DFT results

[PET-OMat-S (machine-learned potential)] Al3MnNi2 (P4/mmm): volume = 12.4 Å³/atom
[vdW-DF-C09] Al3CuTi2W10 (Fmm2): DOS near EF (about ±0.4 eV) = 0.796 states/eV per atom